Q: What does r2SCAN + a Boltzmann-Landauer line model give for a polycrystalline fluorite CoSi2 interconnect line with no liner (trench twice as deep as wide, 295 K, diffuse walls, grains as long as the conductor is wide) (remark: not checked against measurements; some of the line model's inputs missed their lab checks)?
A: The resistivity from phonon scattering is 8.76 μΩ cm, the resistivity added by wall scattering (10 nm wide trench) is 6.66 μΩ cm and the resistivity added by wall scattering (20 nm wide trench) is 3.19 μΩ cm.